LDA predicts that CaOBr [C2/m] (remark: without LO-TO splitting) has a highest optical phonon frequency at Γ of 898 cm-1.
MACE-MPA-0 (machine-learned potential) gives CdGa<sub>2</sub>GeAs<sub>4</sub> [I-42m] a ΔH<sub>f</sub> of -0.2 eV per atom.
rVV10 predicts that Zr<sub>3</sub>Se<sub>2</sub>SH<sub>3</sub>Cl<sub>3</sub> [Cm] has an average volume per atom of 18 Å3/atom.
r2SCAN gives RuGa2 [Fddd] a longest Ru–neighbour distance in the first coordination sphere of 2.741 Å.